Simulation summary

Formula  System  Theory  Remark  ΔE_rxn from the separated reactants to the product [eV]
otherwise Cl-saturated Si(001)(2×1)  reaction Ga(C2H5)3(g) → Ga(C2H5)2* + C2H5* (dissociative adsorption) at the two atoms of one dimer (bare Si and bare Si), 2.36 nm² cell  rev-vdW-DF2//r2SCAN+rVV10  not checked against measurements  -2.77